Simulation summary

Crystal, Symmetry, Theory, Remark, Magnetic moment per atom [μB/atom]
orthorhombic GaCdBa3, Cmcm, r2SCAN+rVV10, the magnetic order is undecided, 0.0
ZrTa24W7, Fm-3m, r2SCAN, -, 0.0